First-principles data

cubic VW(110) slab in Fd-3m, 8.7 Å thick / MACE-MPA-0 (machine-learned potential) / surface energy 3.03 J m-2
tetragonal Mg2Pd(100) slab in I4/mcm, 12.6 Å thick / GGA-PBEsol / surface energy 1.33 J m-2
Cs3ClBr2 in P-3m1, (10-10) surface, 13.0 Å film / GGA-PBEsol / surface energy 0.26 J m-2
rhombohedral CoRhF6(11-20) slab in R-3, 5.0 Å thick / r2SCAN+rVV10 (remark: doubtful: the reference from which the result counts may be unsound) / surface energy 1.02 J m-2
trigonal Ba2SeH2(10-11) slab in P-3m1, 17.3 Å thick / GGA-PBEsol / surface energy 0.69 J m-2
WCo in P63/mmc, (10-10) surface, 8.3 Å film / EAM (force field) / surface energy 2.34 J m-2
cubic Ta2VFe(110) slab in Fm-3m, 4.3 Å thick / GGA-PBEsol / surface energy 2.71 J m-2
Ti4GaSn in P-6m2, (11-20) surface, 6.9 Å film / rev-vdW-DF2 (remark: doubtful: it includes the strain energy of another functional's geometry) / surface energy 1.70 J m-2
tetragonal TaPd2(001) slab in I4/mmm, 16.7 Å thick / r2SCAN+SOC / surface energy 2.19 J m-2
tetragonal RuIr3(110) slab in P4/mmm, 9.5 Å thick / mBEEF (remark: doubtful: it includes the strain energy of another functional's geometry) / surface energy 3.25 J m-2
HfCoAl2 in Cmcm, (001) surface, 9.9 Å film / HSE (remark: doubtful: it includes the strain energy of another functional's geometry) / surface energy 2.21 J m-2
CoNi5 in P4/mmm, (101) surface, 4.8 Å film / CHGNet 0.3.0 (machine-learned potential) / surface energy 2.04 J m-2
Cd5Se4Te in I-4, (100) surface, 14.6 Å film / GGA-PBEsol / surface energy 0.60 J m-2
MgZn2Al2 in I4/mmm, (100) surface, 5.8 Å film / r²SCAN / surface energy 1.10 J m-2
orthorhombic NbPt2(100) slab in Immm, 4.2 Å thick / HSE (remark: doubtful: it includes the strain energy of another functional's geometry) / surface energy 2.50 J m-2
cubic Sc2CrH6(111) slab in Fm-3m, 7.5 Å thick / LDA (remark: doubtful: it includes the strain energy of another functional's geometry) / surface energy 1.23 J m-2
cubic Pd6BBi2(111) slab in Fm-3m, 4.8 Å thick / vdW-DF (remark: doubtful: it includes the strain energy of another functional's geometry) / surface energy 0.70 J m-2
monoclinic Cs2PbBr4(100) slab in C2/m, 18.7 Å thick / r²SCAN / surface energy 0.15 J m-2
Mg2Au2Ag3 in C2/m, (100) surface, 4.4 Å film / r²SCAN / surface energy 1.13 J m-2
monoclinic Au6AgIn3(100) slab in P2_1/m, 8.2 Å thick / r²SCAN / surface energy 0.67 J m-2
hexagonal Hf3RhAu2Al3(10-10) slab in P-62m, 5.8 Å thick / MS-B86bl (remark: doubtful: it includes the strain energy of another functional's geometry) / surface energy 2.07 J m-2
CdSnO3 in R3c, (11-20) surface, 8.3 Å film / PBEsol+D3 (remark: doubtful: it includes the strain energy of another functional's geometry) / surface energy 1.55 J m-2
NiAu6Cu5 in Immm, (001) surface, 6.0 Å film / HSE03 (remark: doubtful: it includes the strain energy of another functional's geometry) / surface energy 1.15 J m-2
cubic MgAg2Cu(110) slab in Fm-3m, 4.4 Å thick / HSE (remark: doubtful: it includes the strain energy of another functional's geometry) / surface energy 0.89 J m-2